First-principles data

[r2SCAN] amorphous InGaZnO4, Zn atom (bonded to 5 O; 3.39 Å from the defect) at an O vacancy (charge +2; the missing O was bonded to 2 In, 1 Ga and 1 Zn; nearest metals Ga at 2.2 Å, Zn at 2.4 Å, In at 2.4 Å, In at 3.0 Å and Zn at 3.4 Å) (remark: such values missed their lab check; a learned potential made the glass): quadrupole coupling C_Q of ⁶⁷Zn = 15.0 MHz, field-gradient asymmetry η = 0.78
[LAK on r²SCAN geometries] amorphous In-Zn-O with In:Zn = 1:3, Zn atom (bonded to 4 O; 3.94 Å from the defect) at an O vacancy (charge +2; the missing O was bonded to 4 In; nearest metals In at 2.2 Å, In at 2.5 Å, In at 2.6 Å, In at 2.6 Å and Zn at 2.9 Å) (remark: such values missed their lab check; a learned potential made the glass): quadrupole coupling C_Q of ⁶⁷Zn = 21.7 MHz
[r²SCAN with semicore states] a-In–Ga–Zn–O with cation ratio In:Ga:Zn = 1:1:2, Zn atom (bonded to 5 O at 1.92 to 2.33 Å), defect-free, melt-quenched sample 3 (remark: such values missed their lab check; a learned potential made the glass): quadrupole coupling C_Q of ⁶⁷Zn = -37.3 MHz
[LAK on r²SCAN geometries] a-In–Ga–Zn–O with cation ratio In:Ga:Zn = 4:2:3, Zn atom (bonded to 4 O at 1.89 to 2.05 Å), defect-free, melt-quenched sample 3 (remark: such values missed their lab check; a learned potential made the glass): quadrupole coupling C_Q of ⁶⁷Zn = -19.7 MHz
[r2SCAN] a-In–Ga–Zn–O with cation ratio In:Ga:Zn = 1:3:6, Zn atom (bonded to 5 O; to 4 O without the defect; 3.84 Å from the defect) at interstitial H (charge -1; as a hydroxyl; nearest metals Zn at 2.4 Å, Zn at 2.5 Å, Zn at 2.6 Å, Ga at 2.6 Å and Zn at 3.0 Å) (remark: such values missed their lab check; a learned potential made the glass; metals trap two of the electrons, and in HSE06 such forms are almost never as stable as charge +1; includes a lasting rearrangement of the glass): quadrupole coupling C_Q of ⁶⁷Zn = 31.4 MHz, field-gradient asymmetry η = 0.72
[LAK on r²SCAN geometries] amorphous In-Zn-O with In:Zn = 1:2, Zn atom (bonded to 4 O; 3.87 Å from the defect) at an O vacancy holding one H (charge -1; as H on metal; the missing O was bonded to 2 In and 2 Zn; nearest metals Zn at 1.9 Å, Zn at 2.0 Å, In at 2.2 Å, In at 2.4 Å and Zn at 3.3 Å) (remark: such values missed their lab check; a learned potential made the glass; it may ionize in a larger cell; metals trap two of the electrons, and in HSE06 such forms are almost never as stable as charge +1): quadrupole coupling C_Q of ⁶⁷Zn = 19.1 MHz
[HSE06 on r²SCAN geometries] a-In–Ga–Zn–O with cation ratio In:Ga:Zn = 5:1:6, Zn atom (bonded to 4 O; to 5 O without the defect; 2.00 Å from the defect) at an O vacancy (charge +2; the missing O was bonded to 2 In and 2 Zn; nearest metals Zn at 2.0 Å, Zn at 2.4 Å, In at 2.4 Å, In at 2.7 Å and Zn at 3.0 Å) (remark: such values missed their lab check; a learned potential made the glass; the sign means little, as η is near 1): quadrupole coupling C_Q of ⁶⁷Zn = 26.1 MHz
[r2SCAN] amorphous Ga-Zn oxide (Ga:Zn = 1:2), Zn atom (bonded to 4 O; 3.25 Å from the defect) at interstitial H (charge -1; as a hydroxyl; nearest metals Zn at 2.5 Å, Zn at 2.7 Å, Zn at 2.8 Å, Ga at 2.9 Å and Ga at 3.0 Å) (remark: such values missed their lab check; a learned potential made the glass; it may ionize in a larger cell; metals trap two of the electrons, and in HSE06 such forms are almost never as stable as charge +1): quadrupole coupling C_Q of ⁶⁷Zn = -21.0 MHz, field-gradient asymmetry η = 0.88
[LAK on r²SCAN geometries] a-In–Ga–Zn–O with cation ratio In:Ga:Zn = 2:1:1, Zn atom (bonded to 3 O; 3.40 Å from the defect) at an O vacancy holding one H (charge -1; as H on metal; the missing O was bonded to 3 In and 1 Zn; nearest metals Zn at 1.9 Å, In at 2.2 Å, In at 2.2 Å, In at 2.8 Å and Zn at 3.5 Å) (remark: such values missed their lab check; a learned potential made the glass; it may ionize in a larger cell; metals trap two of the electrons, and in HSE06 such forms are almost never as stable as charge +1): quadrupole coupling C_Q of ⁶⁷Zn = 57.3 MHz
[LAK on r²SCAN geometries] a-In–Ga–Zn–O with cation ratio In:Ga:Zn = 2:3:1, Zn atom (bonded to 4 O at 1.91 to 2.07 Å), defect-free, melt-quenched sample 1 (remark: such values missed their lab check; a learned potential made the glass): quadrupole coupling C_Q of ⁶⁷Zn = -26.5 MHz
[LAK on r²SCAN geometries] amorphous In-Ga-Zn oxide (In:Ga:Zn = 1:2:1), Zn atom (bonded to 5 O; 3.71 Å from the defect) at interstitial H (charge -1; as a hydroxyl; nearest metals In at 2.5 Å, In at 2.6 Å, In at 2.6 Å, Ga at 2.9 Å and In at 3.0 Å) (remark: such values missed their lab check; a learned potential made the glass; it may ionize in a larger cell; metals trap two of the electrons, and in HSE06 such forms are almost never as stable as charge +1; includes a lasting rearrangement of the glass): quadrupole coupling C_Q of ⁶⁷Zn = -12.9 MHz
[HSE06 on r²SCAN geometries] a-In–Ga–Zn–O with cation ratio In:Ga:Zn = 4:1:1, Zn atom (bonded to 4 O at 1.92 to 2.01 Å), defect-free, melt-quenched sample 1 (remark: such values missed their lab check; a learned potential made the glass; the sign means little, as η is near 1): quadrupole coupling C_Q of ⁶⁷Zn = -16.3 MHz
[HSE06 on r²SCAN geometries] amorphous Ga-Zn-O with Ga:Zn = 1:1, Zn atom (bonded to 4 O; 2.94 Å from the defect) at interstitial H (charge +1; as a hydroxyl; nearest metals Ga at 2.3 Å, Zn at 2.3 Å, Ga at 2.4 Å, Ga at 2.6 Å and Zn at 2.8 Å) (remark: such values missed their lab check; a learned potential made the glass): quadrupole coupling C_Q of ⁶⁷Zn = 27.9 MHz
[LAK on r²SCAN geometries] amorphous In-Ga-Zn oxide (In:Ga:Zn = 3:1:1), Zn atom (bonded to 4 O; 3.27 Å from the defect) at an O vacancy holding two H (charge 0; as two H on metals; the missing O was bonded to 3 In and 1 Ga; nearest metals Ga at 1.8 Å, In at 2.3 Å, In at 2.7 Å, In at 2.7 Å and In at 3.4 Å) (remark: such values missed their lab check; a learned potential made the glass): quadrupole coupling C_Q of ⁶⁷Zn = 29.8 MHz
[HSE06 on r²SCAN geometries] a-In–Ga–Zn–O with cation ratio In:Ga:Zn = 2:1:3, Zn atom (bonded to 4 O; 3.53 Å from the defect) at an O vacancy holding two H (charge +2; as one H on metal and a hydroxyl; the missing O was bonded to 1 In and 2 Zn; nearest metals Zn at 1.9 Å, In at 2.2 Å, Zn at 2.4 Å, In at 3.1 Å and Zn at 3.6 Å) (remark: such values missed their lab check; a learned potential made the glass): quadrupole coupling C_Q of ⁶⁷Zn = 22.0 MHz
[HSE06 on r²SCAN geometries] amorphous In-Zn-O with In:Zn = 1:5, Zn atom (bonded to 4 O; 3.55 Å from the defect) at an O vacancy (charge 0; the missing O was bonded to 1 In and 4 Zn; nearest metals Zn at 1.7 Å, Zn at 1.7 Å, In at 2.3 Å, Zn at 2.3 Å and Zn at 2.4 Å) (remark: such values missed their lab check; a learned potential made the glass; it may ionize in a larger cell): quadrupole coupling C_Q of ⁶⁷Zn = -11.6 MHz
[r²SCAN with semicore states] a-In–Ga–Zn–O with cation ratio In:Ga:Zn = 2:2:1, Zn atom (bonded to 5 O at 1.97 to 2.18 Å), defect-free, melt-quenched sample 8 (remark: such values missed their lab check; a learned potential made the glass): quadrupole coupling C_Q of ⁶⁷Zn = 22.6 MHz
[r²SCAN with semicore states] amorphous In-Ga-Zn oxide (In:Ga:Zn = 1:3:2), Zn atom (bonded to 5 O at 1.96 to 2.42 Å), defect-free, quenched sample 3 (remark: such values missed their lab check; a learned potential made the glass): quadrupole coupling C_Q of ⁶⁷Zn = 19.4 MHz
[r2SCAN] a-In–Ga–Zn–O with cation ratio In:Ga:Zn = 5:1:3, Zn atom (bonded to 5 O at 1.93 to 2.37 Å), defect-free, melt-quenched sample 2 (remark: such values missed their lab check; a learned potential made the glass): quadrupole coupling C_Q of ⁶⁷Zn = 16.1 MHz, field-gradient asymmetry η = 0.15
[HSE06 on r²SCAN geometries] amorphous In-Zn-O with In:Zn = 1:1, Zn atom (bonded to 5 O; 3.87 Å from the defect) at an O vacancy (charge 0; the missing O was bonded to 1 In and 3 Zn; nearest metals In at 1.7 Å, Zn at 1.7 Å, Zn at 1.7 Å, Zn at 2.6 Å and Zn at 3.3 Å) (remark: such values missed their lab check; a learned potential made the glass): quadrupole coupling C_Q of ⁶⁷Zn = -17.6 MHz
[r²SCAN with semicore states] a-In–Ga–Zn–O with cation ratio In:Ga:Zn = 1:4:1, Zn atom (bonded to 4 O at 1.88 to 2.19 Å), defect-free, melt-quenched sample 2 (remark: such values missed their lab check; a learned potential made the glass): quadrupole coupling C_Q of ⁶⁷Zn = 49.4 MHz
[r2SCAN] a-In–Ga–Zn–O with cation ratio In:Ga:Zn = 1:1:4, Zn atom (bonded to 4 O at 1.87 to 2.13 Å) (the lower in coupling of 2 such), defect-free, melt-quenched sample 2 (remark: such values missed their lab check; a learned potential made the glass): quadrupole coupling C_Q of ⁶⁷Zn = -30.7 MHz, field-gradient asymmetry η = 0.49
[r2SCAN] amorphous Ga-Zn-O with Ga:Zn = 1:5, Zn atom (bonded to 4 O; to 3 O without the defect; 3.25 Å from the defect) at an O vacancy (charge +2; the missing O was bonded to 4 Zn; nearest metals Zn at 1.9 Å, Zn at 2.4 Å, Zn at 2.7 Å, Zn at 2.8 Å and Ga at 3.1 Å) (remark: such values missed their lab check; a learned potential made the glass; includes a lasting rearrangement of the glass): quadrupole coupling C_Q of ⁶⁷Zn = 18.8 MHz, field-gradient asymmetry η = 0.63
[r2SCAN] a-In–Ga–Zn–O with cation ratio In:Ga:Zn = 3:1:2, Zn atom (bonded to 4 O; 3.98 Å from the defect) at an O vacancy holding two H (charge +2; as one H on metal and a hydroxyl; the missing O was bonded to 4 In; nearest metals In at 2.0 Å, In at 2.2 Å, In at 2.3 Å, In at 2.5 Å and Ga at 3.5 Å) (remark: such values missed their lab check; a learned potential made the glass; includes a lasting rearrangement of the glass): quadrupole coupling C_Q of ⁶⁷Zn = -26.5 MHz, field-gradient asymmetry η = 0.42